[transition-state theory on optB88-vdW//r2SCAN+rVV10] clean (0001) surface of ruthenium, reaction [C2H3O2]* + Ti(NMe2)4 → NMe2* + [C2H3O2]Ti(NMe2)3* (Ti(NMe2)4 = tetrakis(dimethylamido)titanium) at a full inhibitor layer of acetic acid (bound by AcOH → C2H3O2* + ½ H2; 7.6 per nm²), 1.57 nm² supercell, gas pressure 10 Pa (remark: not checked against measurements; a surface atom is drawn up, over an unknown barrier; from a constrained structure, not a true saddle; its electronic state is in doubt; with estimated vibrations): log10 of the rate constant from the adsorbed state in s⁻¹ at 250 °C = -47.4
[transition-state theory on optB88-vdW//r2SCAN+rVV10] clean (110) surface of tungsten, reaction [S]* + Ru(tmm)(CO)3 → [S]Ru(tmm)(CO)2* + CO (Ru(tmm)(CO)3 = tricarbonyl(trimethylenemethane)ruthenium) at a full inhibitor layer of butanethiol (bound by BuSH → C4H9* + S* + ½ H2; 2.7 per nm²), 1.48 nm² supercell, gas pressure 10 Pa (remark: not checked against measurements; from a constrained structure, not a true saddle; with estimated vibrations): log10 of the rate constant from the adsorbed state in s⁻¹ at 250 °C = 2.2
[transition-state theory on optB88-vdW//r2SCAN+rVV10] amorphous Al2O3 with 7.2 OH/nm², reaction O-H* + MoCl5 → O-MoCl4* + HCl at a full inhibitor layer of aniline (bound by aniline + OH* → C6H6N* + H2O; 4.5 per nm²), less one molecule per cell,, 1.11 nm² supercell, gas pressure 10 Pa (remark: not checked against measurements; a surface atom is drawn up, over an unknown barrier; an unconfirmed saddle; one patch of a glass that a learned potential made; the slab has a lower form; with estimated vibrations): log10 of the rate constant from the adsorbed state in s⁻¹ at 400 °C = -3.5
[transition-state theory on HSE06-D3(BJ)//r2SCAN+rVV10] amorphous SiO2 with 4.1 OH/nm², reaction O-[C4H12NSi]* + Ru(EtCp)2 → O-Ru(EtCp)* + [C4H12NSi]EtCp (Ru(EtCp)2 = bis(ethylcyclopentadienyl)ruthenium) at a full inhibitor layer of bis(dimethylamino)dimethylsilane (bound by SiMe2(NMe2)2 + H* → SiC4H12N* + C2H7N; 2.1 per nm²), less one molecule per cell,, 1.45 nm² supercell, gas pressure 10 Pa (remark: not checked against measurements; a higher saddle may lie on the way; an unconfirmed saddle; one patch of a glass that a learned potential made; the reference layer relaxed to a lower form; the slab has a lower form; with estimated vibrations): log10 of the rate constant from the adsorbed state in s⁻¹ at 250 °C = -30.3